DFT results

## (001)-oriented SrTiO3/LaAlO3 perovskite superlattice, 2 and 2 cation planes in turn, stress-free, space group P4bm, pseudocubic axes a ≤ b, single domain at 0 K and fixed strain
GGA-PBEsol results
remark: the same calculation in r2SCAN+rVV10 missed its lab check; its symmetry isn't settled; omits the quantum motion that keeps real SrTiO3 non-polar
dielectric constant κ normal to the layers, averaged over the field range ±1 MV/cm: 32.5
polarization induced by 1 MV/cm (normal to the layers, in the stiffer sense): 2.76 μC/cm²
energy density stored at 1 MV/cm (normal to the layers, in the stiffer sense): 1.37 J/cm³
polarization induced by 1 MV/cm (normal to the layers, in the softer sense): 2.82 μC/cm²
energy density stored at 1 MV/cm (normal to the layers, in the softer sense): 1.41 J/cm³

## Sn-doped Sr2TiO4 (Ruddlesden-Popper phase, 2 Ti replaced per 4 formula units), lowest arrangement found, stress-free, space group P21/c, the ideal Ruddlesden-Popper cell's axes a ≤ b, single domain at 0 K and fixed strain
DFT-LDA results
remark: the same calculation in r2SCAN+rVV10 missed its lab check
dielectric constant along b between fields of ±1 MV/cm: 25.9
b-axis polarization induced by an electric field of 1 MV/cm: 2.21 μC/cm2
energy storage density at 1 MV/cm along b: 1.11 J/cm³

## perovskite-type SrTiO3 in which barium replaces 1 of the strontium atoms in 4 formula units, (001) film clamped to the lattice of SrVO3, space group Cmm2, pseudocubic axes a ≤ b, single domain at 0 K and fixed strain
DFT-LDA results
remark: the same calculation in r2SCAN+rVV10 missed its lab check; for one orientation of the dopants; the cell is polar, so this may be a frozen ferroelectric's response; omits the quantum motion that keeps real SrTiO3 non-polar
relative permittivity normal to the film between −1 and +1 MV/cm: 44.8
induced out-of-plane polarisation at a field of 1 MV/cm, in the stiffer sense: 3.60 μC/cm2
electrostatic energy density stored at 1 MV/cm in the dielectrically stiffer direction along the film normal: 1.77 J/cm³

## Ruddlesden-Popper-type Sr2SnO4, stress-free, space group P42/ncm, the ideal Ruddlesden-Popper cell's axes a ≤ b, single domain at 0 K and fixed strain
r2SCAN+rVV10 with PBEsol's Born charges and ε∞ results
remark: not checked against measurements
dielectric constant along b between fields of ±1 MV/cm: 16.5
b-axis polarization induced by an electric field of 1 MV/cm: 1.37 μC/cm2
energy storage density at 1 MV/cm along b: 0.69 J/cm³

## rutile TiO2 supercell (8 formula units) with 1 La and 1 V substituting for Ti atoms, lowest arrangement found, stress-free, space group P1, the ideal rutile cell's axes a ≤ b, single domain at 0 K and fixed strain
r2SCAN+rVV10 with PBEsol's Born charges and ε∞ results
remark: this method missed its lab check; the rutile cell is partly reconstructed; the cell is polar, so this may be a frozen ferroelectric's response; undoped rutile TiO2 comes out much too soft
effective k value along c over ±1 MV/cm: 36.3
dielectric polarization induced by a c-axis bias of 1 MV/cm of the stiffer polarity: 3.09 μC/cm2
capacitive energy density on charging to 1 MV/cm along +c or −c, whichever is dielectrically stiffer: 1.54 J/cm³
field-induced polarization at 1 MV/cm along c (softer field polarity): 3.16 μC/cm2
stored energy density at 1 MV/cm along c (softer field polarity): 1.58 J/cm³

## SrHfO3 (perovskite) with vacancy concentrations of 1/8 V_Sr and 1/8 V_O per formula unit, lowest arrangement found, stress-free, space group Pm, pseudocubic axes a ≤ b ≤ c, single domain at 0 K and fixed strain
DFT-LDA results
remark: not checked against measurements
effective k value along c over ±1 MV/cm: 24.4
induced polarization along c at 1 MV/cm: 2.08 μC/cm2
stored energy density ∫E dP from 0 to 1 MV/cm along c: 1.03 J/cm³

## perovskite-type SrTiO3 in which barium replaces 1 of the strontium atoms in 4 formula units, (111) film at +2% biaxial strain, space group Pm, pseudocubic axes a ≤ b ≤ c, single domain at 0 K and fixed strain
GGA-PBEsol results
remark: the same calculation in r2SCAN+rVV10 missed its lab check; for one orientation of the dopants; the cell is polar, so this may be a frozen ferroelectric's response; omits the quantum motion that keeps real SrTiO3 non-polar
relative permittivity normal to the film between −1 and +1 MV/cm: 72.7
induced out-of-plane polarisation at a field of 1 MV/cm, in the stiffer sense: 6.18 μC/cm2
electrostatic energy density stored at 1 MV/cm in the dielectrically stiffer direction along the film normal: 3.11 J/cm³

## 16-formula-unit anatase TiO2 cell containing 1 Y_Ti and 1 F_O, lowest arrangement found, stress-free, space group Pm, the ideal anatase cell's axes a ≤ b, single domain at 0 K and fixed strain
DFT-LDA results
remark: the same calculation in r2SCAN+rVV10 missed its lab check; the cell is polar, so this may be a frozen ferroelectric's response; its symmetry isn't settled
dielectric constant along b between fields of ±1 MV/cm: 77.0
polarization change ΔP along b under a field of 1 MV/cm applied in the stiffer sense: 5.49 μC/cm2
energy storage density at 1 MV/cm along b, in the stiffer direction: 2.58 J/cm³
b-axis polarization induced by a 1 MV/cm field of the softer polarity: 7.97 μC/cm2
stored energy density U under an electric field of 1 MV/cm in the more polarizable sense along b: 2.68 J/cm³

## rutile TiO2 with 7 Ti replaced by Ge in a supercell of 8 formula units, one quasi-random cell, stress-free, space group Immm, the ideal rutile cell's axes a ≤ b, single domain at 0 K and fixed strain
GGA-PBEsol results
remark: the same calculation in r2SCAN+rVV10 missed its lab check; undoped rutile TiO2 comes out much too soft
dielectric constant along b between fields of ±1 MV/cm: 22.3
b-axis polarization induced by an electric field of 1 MV/cm: 1.88 μC/cm2
energy storage density at 1 MV/cm along b: 0.94 J/cm³

## Ruddlesden-Popper Sr3Ti2O7 with 2 Al for Ti and 1 O vacancy in 2 formula units, lowest arrangement found, stress-free, space group Cmmm, the ideal Ruddlesden-Popper cell's axes a ≤ b, single domain at 0 K and fixed strain
GGA-PBEsol results
remark: the same calculation in r2SCAN+rVV10 missed its lab check
dielectric constant along b between fields of ±1 MV/cm: 26.6
b-axis polarization induced by an electric field of 1 MV/cm: 2.27 μC/cm2
energy storage density at 1 MV/cm along b: 1.14 J/cm³

## TiO2 (rutile), (110) film strained 25% of the way to the lattice of RuO2, space group Cmmm, the ideal rutile cell's axes a ≤ b, single domain at 0 K and fixed strain
r2SCAN+rVV10 with PBEsol's Born charges and ε∞ results
remark: this method missed its lab check; functionals disagree on whether it's polar; its symmetry isn't settled; undoped rutile TiO2 comes out much too soft
relative permittivity normal to the film between −1 and +1 MV/cm: 231
induced polarization along the film normal at E = 1 MV/cm: 20.35 μC/cm2
out-of-plane energy storage density at 1 MV/cm: 7.71 J/cm³

## perovskite SrTiO3 with 1 Ga and 1 Nb both substituting for Ti per 8 formula units, lowest arrangement found, stress-free, space group P1, pseudocubic axes a ≤ b ≤ c, single domain at 0 K and fixed strain
r2SCAN+rVV10 with PBEsol's Born charges and ε∞ results
remark: this method missed its lab check; seems to include a switch that may be irreversible; the cell is polar, so this may be a frozen ferroelectric's response; omits the quantum motion that keeps real SrTiO3 non-polar
effective k value along c over ±1 MV/cm: 173
dielectric polarization induced by a c-axis bias of 1 MV/cm of the stiffer polarity: 12.87 μC/cm2
capacitive energy density on charging to 1 MV/cm along +c or −c, whichever is dielectrically stiffer: 4.28 J/cm³
field-induced polarization at 1 MV/cm along c (softer field polarity): 17.58 μC/cm2
stored energy density at 1 MV/cm along c (softer field polarity): 4.46 J/cm³

## anatase TiO2 with 4 interstitial H and 1 Ti vacancy in 16 formula units, lowest arrangement found, stress-free, space group P-4, the ideal anatase cell's axes a ≤ b, single domain at 0 K and fixed strain
r2SCAN+rVV10 with PBEsol's Born charges and ε∞ results
remark: this method missed its lab check
dielectric constant along b between fields of ±1 MV/cm: 59.5
b-axis polarization induced by an electric field of 1 MV/cm: 5.18 μC/cm2
energy storage density at 1 MV/cm along b: 2.56 J/cm³

## perovskite-structured TbScO3, stress-free, space group Pnma, pseudocubic axes a ≤ b ≤ c, single domain at 0 K and fixed strain
GGA-PBEsol results
remark: not checked against measurements
effective k value along c over ±1 MV/cm: 29.9
induced polarization along c at 1 MV/cm: 2.56 μC/cm2
stored energy density ∫E dP from 0 to 1 MV/cm along c: 1.28 J/cm³

## TiO2 (rutile), (110) film at +1% biaxial strain, space group Imma, the ideal rutile cell's axes a ≤ b, single domain at 0 K and fixed strain
DFT-LDA results
remark: the same calculation in r2SCAN+rVV10 missed its lab check; undoped rutile TiO2 comes out much too soft
relative permittivity normal to the film between −1 and +1 MV/cm: 133
induced polarization along the film normal at E = 1 MV/cm: 11.64 μC/cm2
out-of-plane energy storage density at 1 MV/cm: 5.60 J/cm³

## 4-formula-unit perovskite SrTiO3 cell containing 1 Ga in place of Ti and 1 H on interstitial sites, lowest arrangement found, stress-free, space group Pm, pseudocubic axes a ≤ b ≤ c, single domain at 0 K and fixed strain
DFT-LDA results
remark: the same calculation in r2SCAN+rVV10 missed its lab check; the cell is polar, so this may be a frozen ferroelectric's response; omits the quantum motion that keeps real SrTiO3 non-polar
effective k value along c over ±1 MV/cm: 86.4
induced polarization along c at 1 MV/cm: 7.56 μC/cm2
stored energy density ∫E dP from 0 to 1 MV/cm along c: 3.38 J/cm³

## (111)-oriented SrTiO3/LaScO3 perovskite superlattice, 2 and 2 cation planes in turn, stress-free, space group P1, pseudocubic axes a ≤ b ≤ c, single domain at 0 K and fixed strain
GGA-PBEsol results
remark: the same calculation in r2SCAN+rVV10 missed its lab check; the cell is polar, so this may be a frozen ferroelectric's response; omits the quantum motion that keeps real SrTiO3 non-polar
dielectric constant κ normal to the layers, averaged over the field range ±1 MV/cm: 52.7
polarization induced by 1 MV/cm (normal to the layers, in the stiffer sense): 4.45 μC/cm²
energy density stored at 1 MV/cm (normal to the layers, in the stiffer sense): 2.19 J/cm³
polarization induced by 1 MV/cm (normal to the layers, in the softer sense): 4.69 μC/cm²
energy density stored at 1 MV/cm (normal to the layers, in the softer sense): 2.35 J/cm³

## anatase-phase TiO2 with 2 Sc substituted for Ti and 2 H inserted interstitially in a cell of 8 formula units, lowest arrangement found, stress-free, space group P-1, the ideal anatase cell's axes a ≤ b, single domain at 0 K and fixed strain
GGA-PBEsol results
remark: the same calculation in r2SCAN+rVV10 missed its lab check
dielectric constant along a between fields of ±1 MV/cm: 50.3
electric-field-induced polarisation in the a direction at 1 MV/cm: 4.37 μC/cm2
a-axis stored energy density U at 1 MV/cm: 2.17 J/cm³

## anatase TiO2 co-doped with 2 In and 1 W on Ti sites per 8 formula units, lowest arrangement found, stress-free, space group P1, the ideal anatase cell's axes a ≤ b, single domain at 0 K and fixed strain
GGA-PBEsol results
remark: the same calculation in r2SCAN+rVV10 missed its lab check; seems to include a switch that may be irreversible; the cell is polar, so this may be a frozen ferroelectric's response
dielectric constant along b between fields of ±1 MV/cm: 74.8
polarization change ΔP along b under a field of 1 MV/cm applied in the stiffer sense: 3.89 μC/cm2
energy storage density at 1 MV/cm along b, in the stiffer direction: 1.74 J/cm³
b-axis polarization induced by a 1 MV/cm field of the softer polarity: 9.17 μC/cm2
stored energy density U under an electric field of 1 MV/cm in the more polarizable sense along b: 3.40 J/cm³

## perovskite-type SrTiO3 in which calcium replaces 4 of the strontium atoms in 8 formula units, one quasi-random cell, (001) film at -3% biaxial strain, space group P42mc, pseudocubic axes a ≤ b, single domain at 0 K and fixed strain
r2SCAN+rVV10 with PBEsol's Born charges and ε∞ results
remark: this method missed its lab check; the perovskite cell's tilts and polarity may come from its cation order; for one orientation of the dopants; the cell is polar, so this may be a frozen ferroelectric's response; omits the quantum motion that keeps real SrTiO3 non-polar
relative permittivity normal to the film between −1 and +1 MV/cm: 28.3
induced out-of-plane polarisation at a field of 1 MV/cm, in the stiffer sense: 2.33 μC/cm2
electrostatic energy density stored at 1 MV/cm in the dielectrically stiffer direction along the film normal: 1.14 J/cm³

## rutile-type TiO2 with 2 substitutional Sc on the Ti sublattice and 1 vacancy on the O sublattice per 8-formula-unit cell, lowest arrangement found, (101) film clamped to the lattice of RuO2, space group P1, the ideal rutile cell's axes, single domain at 0 K and fixed strain
r2SCAN+rVV10 with PBEsol's Born charges and ε∞ results
remark: this method missed its lab check; undoped rutile TiO2 comes out much too soft
relative permittivity normal to the film between −1 and +1 MV/cm: 42.5
induced out-of-plane polarisation at a field of 1 MV/cm, in the stiffer sense: 3.62 μC/cm2
electrostatic energy density stored at 1 MV/cm in the dielectrically stiffer direction along the film normal: 1.79 J/cm³

## Ruddlesden-Popper-type Sr5Ti4O13, (001) film clamped to the lattice of SrVO3, space group Ccce, the ideal Ruddlesden-Popper cell's axes a ≤ b, single domain at 0 K and fixed strain
GGA-PBEsol results
remark: the same calculation in r2SCAN+rVV10 missed its lab check
relative permittivity normal to the film between −1 and +1 MV/cm: 75.0
induced polarization along the film normal at E = 1 MV/cm: 6.55 μC/cm2
out-of-plane energy storage density at 1 MV/cm: 3.19 J/cm³

## periodic anatase TiO2/ZrO2 (001) heterostructure, 3 and 1 cation planes in turn, stress-free, space group C2, the ideal anatase cell's axes a ≤ b, single domain at 0 K and fixed strain
r2SCAN+rVV10 with PBEsol's Born charges and ε∞ results
remark: this method missed its lab check; the cell is polar, so this may be a frozen ferroelectric's response; its symmetry isn't settled
dielectric constant κ normal to the layers, averaged over the field range ±1 MV/cm: 23.9
field-induced out-of-plane polarization at 1 MV/cm: 2.03 μC/cm2
stored energy density at an out-of-plane field of 1 MV/cm: 1.01 J/cm³

## rocksalt SrO/BaO (110) superlattice, 2 and 1 cation planes in turn, stress-free, space group Immm, pseudocubic axes a ≤ b, single domain at 0 K and fixed strain
r2SCAN+rVV10 with PBEsol's Born charges and ε∞ results
remark: not checked against measurements
dielectric constant κ normal to the layers, averaged over the field range ±1 MV/cm: 23.8
field-induced out-of-plane polarization at 1 MV/cm: 2.02 μC/cm2
stored energy density at an out-of-plane field of 1 MV/cm: 1.01 J/cm³

## anatase TiO2 co-doped with 1 Al and 1 Ta on Ti sites per 16 formula units, lowest arrangement found, stress-free, space group Pmm2, the ideal anatase cell's axes a ≤ b, single domain at 0 K and fixed strain
r2SCAN+rVV10 with PBEsol's Born charges and ε∞ results
remark: this method missed its lab check
dielectric constant along b between fields of ±1 MV/cm: 49.8
b-axis polarization induced by an electric field of 1 MV/cm: 4.32 μC/cm2
energy storage density at 1 MV/cm along b: 2.15 J/cm³

## perovskite SrTiO3 with 1 Ce for Ti in 8 formula units, stress-free, space group R3, pseudocubic axes a ≤ b ≤ c, single domain at 0 K and fixed strain
r2SCAN+rVV10 with PBEsol's Born charges and ε∞ results
remark: this method missed its lab check; the cell is polar, so this may be a frozen ferroelectric's response; omits the quantum motion that keeps real SrTiO3 non-polar
effective k value along c over ±1 MV/cm: 55.3
dielectric polarization induced by a c-axis bias of 1 MV/cm of the stiffer polarity: 3.88 μC/cm2
capacitive energy density on charging to 1 MV/cm along +c or −c, whichever is dielectrically stiffer: 1.87 J/cm³
field-induced polarization at 1 MV/cm along c (softer field polarity): 5.74 μC/cm2
stored energy density at 1 MV/cm along c (softer field polarity): 3.11 J/cm³

## Be-alloyed rock-salt MgO containing 4 Be in place of Mg per 16 formula units, one quasi-random cell, stress-free, space group P1, pseudocubic axes a ≤ b ≤ c, single domain at 0 K and fixed strain
r2SCAN+rVV10 with PBEsol's Born charges and ε∞ results
remark: not checked against measurements; r2SCAN+rVV10 misses the rise in permittivity seen in real (Be,Mg)O films
effective k value along c over ±1 MV/cm: 9.95
dielectric polarization induced by a c-axis bias of 1 MV/cm of the stiffer polarity: 0.79 μC/cm2
capacitive energy density on charging to 1 MV/cm along +c or −c, whichever is dielectrically stiffer: 0.39 J/cm³
field-induced polarization at 1 MV/cm along c (softer field polarity): 0.79 μC/cm2
stored energy density at 1 MV/cm along c (softer field polarity): 0.40 J/cm³

## perovskite-type SrTiO3 in which barium replaces 3 of the strontium atoms in 4 formula units, lowest arrangement found, (110) film clamped to the lattice of SrRuO3, space group Pmm2, pseudocubic axes a ≤ b, single domain at 0 K and fixed strain
DFT-LDA results
remark: the same calculation in r2SCAN+rVV10 missed its lab check; for one orientation of the dopants; seems to include a switch that may be irreversible; the cell is polar, so this may be a frozen ferroelectric's response; omits the quantum motion that keeps real SrTiO3 non-polar
relative permittivity normal to the film between −1 and +1 MV/cm: 328
induced out-of-plane polarisation at a field of 1 MV/cm, in the stiffer sense: 6.09 μC/cm2
electrostatic energy density stored at 1 MV/cm in the dielectrically stiffer direction along the film normal: 2.81 J/cm³

## TiO2:Al,H (rutile, 1 Al_Ti + 1 H_i in 8 f.u.), lowest arrangement found, (110) film clamped to the lattice of SnO2, space group P1, the ideal rutile cell's axes a ≤ b, single domain at 0 K and fixed strain
DFT-LDA results
remark: the same calculation in r2SCAN+rVV10 missed its lab check; the cell is polar, so this may be a frozen ferroelectric's response; undoped rutile TiO2 comes out much too soft
relative permittivity normal to the film between −1 and +1 MV/cm: 52.3
induced out-of-plane polarisation at a field of 1 MV/cm, in the stiffer sense: 4.34 μC/cm2
electrostatic energy density stored at 1 MV/cm in the dielectrically stiffer direction along the film normal: 2.10 J/cm³

## perovskite SrTiO3 with 2 N for O and 1 O vacancy in 4 formula units, lowest arrangement found, stress-free, space group P1, pseudocubic axes a ≤ b ≤ c, single domain at 0 K and fixed strain
DFT-LDA results
remark: the same calculation in r2SCAN+rVV10 missed its lab check; the cell is polar, so this may be a frozen ferroelectric's response; omits the quantum motion that keeps real SrTiO3 non-polar
effective k value along c over ±1 MV/cm: 63.9
dielectric polarization induced by a c-axis bias of 1 MV/cm of the stiffer polarity: 4.83 μC/cm2
capacitive energy density on charging to 1 MV/cm along +c or −c, whichever is dielectrically stiffer: 2.30 J/cm³
field-induced polarization at 1 MV/cm along c (softer field polarity): 6.32 μC/cm2
stored energy density at 1 MV/cm along c (softer field polarity): 3.25 J/cm³

## perovskite SrTiO3 containing 1 Sr vacancy and 2 interstitial H per 8 formula units, lowest arrangement found, stress-free, space group Pm, pseudocubic axes a ≤ b ≤ c, single domain at 0 K and fixed strain
DFT-LDA results
remark: the same calculation in r2SCAN+rVV10 missed its lab check; the cell is polar, so this may be a frozen ferroelectric's response; omits the quantum motion that keeps real SrTiO3 non-polar
dielectric constant along b between fields of ±1 MV/cm: 90.9
b-axis polarization induced by an electric field of 1 MV/cm: 7.96 μC/cm2
energy storage density at 1 MV/cm along b: 3.57 J/cm³

## Ruddlesden-Popper-type Sr3Ti2O7, (001) film clamped to the lattice of SrMoO3, space group Cmc21, the ideal Ruddlesden-Popper cell's axes a ≤ b, single domain at 0 K and fixed strain
GGA-PBEsol results
remark: the same calculation in r2SCAN+rVV10 missed its lab check; functionals give different space groups; the cell is polar, so this may be a frozen ferroelectric's response
relative permittivity normal to the film between −1 and +1 MV/cm: 25.2
induced polarization along the film normal at E = 1 MV/cm: 2.14 μC/cm2
out-of-plane energy storage density at 1 MV/cm: 1.07 J/cm³